Formula; System; Method; Remark; Result
Si0.5Ge0.5(100)-(2×1), with one H on each dimer atom; reaction Ge-H* + MoOCl4 → Ge-Cl* + MoHOCl3, 1.22 nm² cell, gas at 10 Pa; transition-state theory on r2SCAN+rVV10; "this method missed its lab check on sticking probabilities; an electron probably moves on adsorption; one random arrangement of the alloy; with estimated vibrations"; "lg(A/s⁻¹) for the forward reaction of the adsorbed reactant, T = 250 °C 12.2; log10 of the surface reaction rate constant relative to the adsorbed state, k in s⁻¹, T = 250 °C 3.9"
bare (100) face of TiN; "MoO2Cl2 adsorbed on a full inhibitor layer of 1-octanethiol (bound by OctSH → C8H17S* + ½ H2; 5.6 per nm²), 1.78 nm² supercell, gas pressure 10 Pa"; transition-state theory on rev-vdW-DF2//r2SCAN+rVV10; "not checked against measurements; its electronic state is in doubt; with estimated vibrations"; log10(equilibrium coverage) of the molecularly adsorbed species at 400 °C, as a fraction of sites and with reactions neglected -11.1
clean (110) surface of tungsten; "tricarbonyl(cycloheptatriene)molybdenum adsorbed on a full inhibitor layer of ethanol (bound by EtOH → C2H5O* + ½ H2; 6.7 per nm²), less one molecule per cell,, 1.48 nm² supercell, gas pressure 10 Pa"; transition-state theory on r2SCAN+rVV10; "not checked against measurements; it binds more strongly between the inhibitors; rates may be too high at low temperature; the reference layer relaxed to a lower form; with estimated vibrations"; log10(equilibrium coverage) of the molecularly adsorbed species at 250 °C, as a fraction of sites and with reactions neglected -9.7
clean (0001) surface of ruthenium; "bis(ethylcyclopentadienyl)ruthenium adsorbed on a full inhibitor layer of hexanethiol (bound by HexSH → C6H13S* + ½ H2; 5.7 per nm²), less one molecule per cell,, 1.57 nm² supercell, gas pressure 10 Pa"; transition-state theory on r2SCAN+rVV10; "not checked against measurements; with estimated vibrations"; log10(equilibrium coverage) of the molecularly adsorbed species at 250 °C, as a fraction of sites and with reactions neglected -9.0
bare β-Mo2N(001); reaction SiMe3(NMe2) → SiMe3* + NMe2* (SiMe3(NMe2) = (dimethylamino)trimethylsilane), 1.44 nm² cell; rev-vdW-DF2//r2SCAN+rVV10; "not checked against measurements; its electronic state is in doubt; r2SCAN+rVV10's magnetism here may be an artefact; the path was followed in a higher electronic state; the slab has a lower form"; energy of the adsorbed products relative to the separated reactants -1.26 eV
clean (110) surface of tantalum; reaction Ru(EtCp)2 → Ru(EtCp)* + EtCp* (Ru(EtCp)2 = bis(ethylcyclopentadienyl)ruthenium), 1.23 nm² supercell; rev-vdW-DF2//r2SCAN+rVV10; "r2SCAN+rVV10 missed its lab check on barriers; a higher saddle may lie on the way"; transition-state level, with the zero of energy at the separated reactants -3.17 eV
H-terminated 4H-SiC(0001) (one H per surface Si atom); (cyclopentadienyl)tris(dimethylamido)hafnium adsorbed, 0.98 nm² supercell, gas pressure 10 Pa; transition-state theory on HSE06-D3(BJ)//r2SCAN+rVV10; "not checked against measurements; on the hexagonally stacked one of this polytype's two terraces"; log10(equilibrium coverage) of the molecularly adsorbed species at 250 °C, as a fraction of sites and with reactions neglected -7.9
a-WO3 surface (4.1 OH nm⁻²) representing the native oxide of tungsten; "reaction MoCl5 → MoCl4* + Cl* at a full inhibitor layer of 3-hexyne (bound by hexyne + H* → C6H11*; 2.7 per nm²), less one molecule per cell,, 1.46 nm² supercell, gas pressure 10 Pa"; transition-state theory on optB88-vdW//r2SCAN+rVV10; "not checked against measurements; one patch of a glass that a learned potential made; with estimated vibrations"; log10 of the surface reaction rate constant relative to the adsorbed state, k in s⁻¹, T = 400 °C 6.4
bare Mo(110); "reaction [C6H13S]* + MoCl5 → Cl* + [C6H13S]MoCl4* at a full inhibitor layer of hexanethiol (bound by HexSH → C6H13S* + ½ H2; 5.9 per nm²), 1.54 nm² cell, gas at 10 Pa"; transition-state theory on rev-vdW-DF2//r2SCAN+rVV10; "not checked against measurements; each molecule is taken to wait as the bound ion; from a constrained structure, not a true saddle; the top may be a constrained point on the way into the layer; with estimated vibrations"; log10 of the backward rate constant (s⁻¹) at 400 °C -6.0
amorphous SiO2 with 4.1×10¹⁴ OH/cm²; "reaction O-H* + Mn(iPr-amd)2 → O-Mn(iPr-amd)* + HiPr-amd (Mn(iPr-amd)2 = bis(N,N'-diisopropylacetamidinato)manganese) at a full inhibitor layer of (dimethylamino)trimethylsilane (bound by SiMe3(NMe2) + H* → SiC3H9* + C2H7N; 2.8 per nm²), less one molecule per cell,, 1.45 nm² supercell, gas pressure 10 Pa"; transition-state theory on optB88-vdW//r2SCAN+rVV10; "not checked against measurements; crowded by its periodic images; one patch of a glass that a learned potential made; the slab has a lower form; with estimated vibrations"; "Arrhenius activation energy at 250 °C, relative to the adsorbed state 0.59 eV; log10 of the surface reaction rate constant relative to the adsorbed state, k in s⁻¹, T = 250 °C 4.6"
bare C54-TiSi2(001); "MoCl5 adsorbed on a full inhibitor layer of 3-hexyne (bound by hexyne → C6H9* + H*; 2.6 per nm²), less one molecule per cell,, 1.57 nm² cell"; rev-vdW-DF2//r2SCAN+rVV10; "not checked against measurements; the slab has a lower form"; ΔE_ads for the molecularly adsorbed state (negative = stable) -5.78 eV
hydroxylated monoclinic ZrO2(-111), with 4.5 bridging OH per nm², carrying the product of Ru(dmbd)(CO)3 → Ru(dmbd)(CO)2* + CO; reaction Ru(dmbd)(CO)2* + H2 → RuH(CO)2(dmbd·H)*, 1.33 nm² supercell; rev-vdW-DF2//r2SCAN+rVV10; "not checked against measurements; an unconfirmed saddle"; "reaction barrier from the adsorbed state 1.30 eV; transition-state level, with the zero of energy at the separated reactants 1.14 eV"
native oxide of Co metal (wurtzite CoO(0001) model, 5.7 bridging OH groups per nm²); "reaction HfCl4 → HfCl3* + Cl* at a full inhibitor layer of butylphosphonic acid (bound by BuPO3H2 → PC4H10O3* + H*; 2.8 per nm²), 1.40 nm² supercell, gas pressure 10 Pa"; transition-state theory on rev-vdW-DF2//r2SCAN+rVV10; "not checked against measurements; a higher saddle may lie on the way; from a constrained structure, not a true saddle; this method nearly closes the oxide's gap; with estimated vibrations"; log10 of the surface reaction rate constant relative to the adsorbed state, k in s⁻¹, T = 250 °C 7.8
clean (111) surface of copper; "reaction AlHMe2 → AlMe2* + H* (AlHMe2 = hydridodimethylaluminium) at a full inhibitor layer of butanethiol (bound by BuSH → C4H9S* + ½ H2; 6.1 per nm²), 1.48 nm² supercell"; optB88-vdW//r2SCAN+rVV10; "not checked against measurements; the top may be a constrained point on the way into the layer"; transition-state level, with the zero of energy at the separated reactants 1.91 eV
bare Ir(111); "reaction C4H9S* → C4H8 + SH* at a full inhibitor layer of butanethiol (bound by BuSH → C4H9S* + ½ H2; 5.7 per nm²), 1.59 nm² cell"; transition-state theory on rev-vdW-DF2//r2SCAN+rVV10; "r2SCAN+rVV10 missed its lab check on layers' densities and losses; a structure isn't fully relaxed; the loss may only thin the layer; with estimated vibrations"; "log10 of the net rate per site in s⁻¹ at 150 °C, for this reaction in the absence of competing ones -4.4; log10 of the net rate per site in s⁻¹ at 250 °C, for this reaction in the absence of competing ones -1.0; log10 of the net rate per site in s⁻¹ at 350 °C, for this reaction in the absence of competing ones 1.2; log10 of the net rate per site in s⁻¹ at 450 °C, for this reaction in the absence of competing ones 2.9"
amorphous HfO2 with 6.7×10¹⁴ OH/cm²; "reaction O-H* + Hf(MeCp)2Me2 → O-Hf(MeCp)Me2* + MeCpH (Hf(MeCp)2Me2 = dimethylbis(methylcyclopentadienyl)hafnium) at a full inhibitor layer of acetylacetone (enol) (bound by Hacac + OH* → C5H7O2* + H2O; 3.3 per nm²), 1.19 nm² supercell, gas pressure 10 Pa"; transition-state theory on ωB97M-V//r2SCAN+rVV10; "not checked against measurements; from a constrained structure, not a true saddle; one patch of a glass that a learned potential made; the final products' energy is unknown; with estimated vibrations"; "log10 of the net rate per site in s⁻¹ at 150 °C, for this reaction in the absence of competing ones -51.5; log10 of the net rate per site in s⁻¹ at 250 °C, for this reaction in the absence of competing ones -42.2; log10 of the net rate per site in s⁻¹ at 350 °C, for this reaction in the absence of competing ones -35.8"
non-crystalline Si3N4 with 4.3 surface NH2 and 4.3 surface NH per square nanometer; bis(acetylacetonato)dicarbonylruthenium adsorbed, 2.33 nm² supercell; r2SCAN+rVV10; "one patch of a glass that a learned potential made; the slab has a lower form"; "supercell dipole moment change due to adsorption, positive when the positive end points to the vacuum 0.12 e Å; zero-point correction to the adsorption energy, ΔE_ZPE 0.03 eV; entropy change on adsorption (harmonic approximation, 250 °C, 1 bar) -224 J/(mol K)"
bare cubic TaN(100), distorted; "reaction Ta(NMe2)5 → Ta(NMe2)4* + NMe2* (Ta(NMe2)5 = pentakis(dimethylamido)tantalum) at a full inhibitor layer of acetic acid (bound by AcOH → C2H3O2* + ½ H2; 5.2 per nm²), 1.54 nm² cell, gas at 10 Pa"; transition-state theory on r2SCAN+rVV10; "not checked against measurements; from a constrained structure, not a true saddle; its electronic state is in doubt; the final products' energy is unknown; the ideal slab's distortion is peculiar to this cell; with estimated vibrations"; "log10 of the net rate per site in s⁻¹ at 150 °C, for this reaction in the absence of competing ones -50.5; log10 of the net rate per site in s⁻¹ at 250 °C, for this reaction in the absence of competing ones -41.9; log10 of the net rate per site in s⁻¹ at 350 °C, for this reaction in the absence of competing ones -36.1"
amorphous Al2O3 with 7.2 OH per nm²; "reaction MoCl5 → MoCl4* + Cl* at a full inhibitor layer of FC6H4NH2 (bound by FC6H4NH2 + OH* → C6H5NF* + H2O; 3.6 per nm²), 1.11 nm² cell, gas at 10 Pa"; transition-state theory on rev-vdW-DF2//r2SCAN+rVV10; "not checked against measurements; an unconfirmed saddle; one patch of a glass that a learned potential made; the adsorbed precursor is ionized, so this holds only at about one per cell; the product can fall back, so it assumes a further step that takes 1 s; the slab has a lower form; with estimated vibrations"; "log10 of the net rate per site in s⁻¹ at 250 °C, for this reaction in the absence of competing ones -18.6; log10 of the net rate per site in s⁻¹ at 400 °C, for this reaction in the absence of competing ones -17.6; log10 of the net rate per site in s⁻¹ at 550 °C, for this reaction in the absence of competing ones -16.9"
clean (0001) surface of cobalt; tricarbonyl(1,3-cyclohexadiene)ruthenium adsorbed, 0.84 nm² supercell, gas pressure 10 Pa; transition-state theory on optB88-vdW//r2SCAN+rVV10; not checked against measurements; log10(equilibrium coverage) of the molecularly adsorbed species at 250 °C, as a fraction of sites and with reactions neglected 0.0
disordered RuO2 on Ru(0001) with an OH density of 3.8 nm⁻² (ruthenium native-oxide model); "reaction Ru(chd)(CO)3 → RuC9H8O3* (in which its C bonds to the surface's O; Ru(chd)(CO)3 = tricarbonyl(1,3-cyclohexadiene)ruthenium), 1.57 nm² supercell"; r2SCAN+rVV10; one patch of a glass that a learned potential made; "C–O separation at the saddle point for the bond that forms 2.56 Å; lower limit on the imaginary-mode wavenumber at the TS 46 cm⁻¹"
(0001)-oriented wurtzite ZnO with a hydroxyl-terminated surface carrying 5.6 bridged OH groups/nm²; "tetrakis(dimethylamido)hafnium adsorbed on a full inhibitor layer of (dimethylamino)trimethylsilane (bound by SiMe3(NMe2) + H* → SiC3H9* + C2H7N; 2.8 per nm²), less one molecule per cell,, 1.44 nm² supercell"; transition-state theory on optB88-vdW//r2SCAN+rVV10; "not checked against measurements; the polar slab has an unscreened field; with estimated vibrations"; "Arrhenius activation energy for molecular desorption (250 °C) 1.75 eV; log10 k_des (k_des in s⁻¹) for desorption of the intact molecule at 150 °C 3.7; log10 k_des (k_des in s⁻¹) for desorption of the intact molecule at 250 °C 7.7; log10 k_des (k_des in s⁻¹) for desorption of the intact molecule at 350 °C 10.4"
Cu2O(100) with 5.6 bridging OH per nm² (a model of copper's native oxide), carrying the product of O-H* + Ru(EtCp)(dmpd) → O-Ru(EtCp)* + Hdmpd; reaction Ru(EtCp)* + H2 → RuH* + EtCpH, 1.43 nm² supercell, gas pressure 10 Pa; transition-state theory on rev-vdW-DF2//r2SCAN+rVV10; "not checked against measurements; a spin crossing wasn't calculated; the precursor's own reaction is doubtful; the product can fall back, so it assumes a further step that takes 1 s"; "log10 of the net rate per site in s⁻¹ at 150 °C, for this reaction in the absence of competing ones -12.5; log10 of the net rate per site in s⁻¹ at 250 °C, for this reaction in the absence of competing ones -12.1; log10 of the net rate per site in s⁻¹ at 350 °C, for this reaction in the absence of competing ones -11.8; log10 of the net rate per site in s⁻¹ at 450 °C, for this reaction in the absence of competing ones -9.7"
amorphous MoO3 with an OH density of 4.1 nm⁻², as a model of native Mo oxide; "tricarbonyl(trimethylenemethane)ruthenium adsorbed on a full inhibitor layer of pyridine (bound by pyridine → C5H4N* + H*; 2.0 per nm²), 1.46 nm² supercell, gas pressure 10 Pa"; transition-state theory on HSE06-D3(BJ)//r2SCAN+rVV10; "not checked against measurements; a structure isn't fully relaxed; one patch of a glass that a learned potential made; with estimated vibrations"; log10(equilibrium coverage) of the molecularly adsorbed species at 250 °C, as a fraction of sites and with reactions neglected -5.3